- theophrastite (H₂NiO₂), v_H[0] center, biaxially strained by +0.75% in the (0001) plane, supercell of 45 atoms, pure-element chemical potentials: PBEsol (remark: doubtful: it includes the strain energy of another functional's geometry) defect formation energy 1.30 eV
- trigonal MgZn₅O₆ (P3m1, No. 156), v_O[0] center (site 2 of 6), 36-atom supercell, elemental reference states: PW91 defect formation energy 4.12 eV
- rock-salt SrO (Fm-3m), neutral O vacancy, 32-atom cell, Sr-rich: PBEsol defect formation energy 0.91 eV
- rhombohedral AgInTe₂ (R3m, No. 160), v_Te[0] center (next to 1 Ag and 3 In), 28-atom supercell, elemental reference states: PBEsol (remark: doubtful: it includes the strain energy of another functional's geometry) defect formation energy 2.44 eV
- orthorhombic GeSi₃O₈ (Cmmm, No. 65), Oᵢ[0] center, 24-atom supercell, elemental reference states: PBE defect formation energy 4.47 eV
- Lu2Pd2Pb (P4/mbm), neutral Lu vacancy, 30-atom cell, from the pure elements: PBEsol (remark: doubtful) defect formation energy 3.16 eV
- LaCuOS (P4/nmm), neutral H interstitial, 32-atom cell, from the pure elements: PBEsol defect formation energy 2.19 eV
- CeAl2 (Fd-3m), neutral Ce vacancy, 24-atom cell, Al-rich: PBEsol defect formation energy 0.89 eV
- hexagonal CaSeO₄ (P6₂22, No. 180), Oᵢ[0] center, 36-atom supercell, elemental reference states: PBEsol defect formation energy 1.88 eV
- monoclinic Ga₇AlAs₈ (Pm, No. 6), v_As[0] center (site 6 of 6), 32-atom supercell, elemental reference states: r2SCAN+D4 (remark: doubtful: it includes the strain energy of another functional's geometry) defect formation energy 3.91 eV
- trigonal ScGaN₂ (P3m1, No. 156), v_N[0] center (next to 3 Ga and 1 Sc), 36-atom supercell, elemental reference states: AM05 (remark: doubtful: it includes the strain energy of another functional's geometry) defect formation energy 3.48 eV
- trigonal Mo₂S₂SeTe (P3m1, No. 156), Se_S[0] center (site 1 of 2), biaxially strained by -3% in the (0001) plane, supercell of 24 atoms, pure-element chemical potentials: SevenNet-0+D3(BJ) (machine-learned potential) defect formation energy 0.60 eV
- LiBiSe2 (R-3m), neutral Se-on-Bi antisite, 28-atom cell, from the pure elements: PBE defect formation energy 2.56 eV
- tetragonal IrCo₂Ga₃ (P4/mmm, No. 123), v_Ga[0] center (next to 8 Co and 6 Ga), 24-atom supercell, elemental reference states: PBEsol defect formation energy 2.07 eV
- tetragonal NaMnAs (P4/nmm, No. 129), Na_As[0] center, 24-atom supercell, elemental reference states: PBE (remark: doubtful: it includes the strain energy of another functional's geometry) defect formation energy 4.05 eV
- Sn3SiC4 (P-43m), neutral C vacancy, 32-atom cell, from the pure elements: PBE (remark: doubtful: it includes the strain energy of another functional's geometry) defect formation energy 1.34 eV
- Pb6SnSe7 (I4/mmm), neutral Pb vacancy (site 2 of 3), 28-atom cell, from the pure elements: PBE (remark: doubtful) defect formation energy 2.37 eV
- trigonal ScAlN₂ (P3m1, No. 156), Sc_Al[0] center, 36-atom supercell, elemental reference states: WC (remark: doubtful: it includes the strain energy of another functional's geometry) defect formation energy -1.04 eV
- WS2, neutral S vacancy in a sheet, 36-atom cell, W-rich: r2SCAN+SOC (remark: doubtful: it includes the strain energy of another functional's geometry) defect formation energy 1.77 eV
- Ta6In5 (P63/mmc), neutral In vacancy (next to 2 In and 6 Ta), 44-atom cell, Ta-rich: r2SCAN (remark: doubtful: it includes the strain energy of another functional's geometry) defect formation energy 2.28 eV
- trigonal GeSi₃C₃Sn (P3m1, No. 156), Si_Sn[0] center, 32-atom supercell, elemental reference states: MACE-MPA-0 (machine-learned potential) defect formation energy -1.87 eV
- monoclinic ScAl₃O₆ (Cm, No. 8), v_O[0] center (next to 3 Al and 1 Sc), 30-atom supercell, elemental reference states: MACE-MPA-0 (machine-learned potential) defect formation energy 7.70 eV
- MgScSe2I (I-4m2), neutral I vacancy, 25-atom cell, from the pure elements: r2SCAN (remark: doubtful: it includes the strain energy of another functional's geometry) defect formation energy 3.33 eV
- Al4TeSeS2 (P3m1), neutral Al vacancy (site 4 of 4), 32-atom cell, from the pure elements: SevenNet-l3i5+D3(BJ) (machine-learned potential) defect formation energy 0.42 eV
- hexagonal Be₅Zr (P6/mmm, No. 191), Bᵢ[0] center, 54-atom simulation cell, Zr-rich chemical potentials: AM05 (remark: doubtful: it includes the strain energy of another functional's geometry) defect formation energy 2.09 eV
- rhombohedral Ti₂TaNbRu₄ (R3̄m, No. 166), Ru_Ta[0] center, 32-atom supercell, elemental reference states: r2SCAN+rVV10 (remark: doubtful: it includes the strain energy of another functional's geometry) defect formation energy 1.17 eV
- Ni (Fm-3m), neutral C interstitial, 27-atom cell, from the pure elements: MACE-MPA-0 (machine-learned potential) defect formation energy 0.53 eV
- orthorhombic HfTa₂C₃ (Immm, No. 71), v_Ta[0] center, 30-atom supercell, elemental reference states: r2SCAN defect formation energy 4.96 eV
- spinel CdIn₂O₄ (Fd3̄m, No. 227), v_O[0] center, 28-atom supercell, elemental reference states: PBE+D3(BJ) defect formation energy 3.63 eV
- monoclinic Ta₂W₂CN (P2/m, No. 10), v_N[0] center, 24-atom supercell, elemental reference states: r2SCAN (remark: doubtful: it includes the strain energy of another functional's geometry) defect formation energy 1.90 eV
- zincite (ZnO), v_Zn[0] center, 36-atom simulation cell, Zn-rich chemical potentials: PBEsol defect formation energy 5.45 eV
- tetragonal GaAlP₂ (P4̄m2, No. 115), Ga_P[0] center, 32-atom supercell, elemental reference states: PET-OMat-S (machine-learned potential) defect formation energy 3.00 eV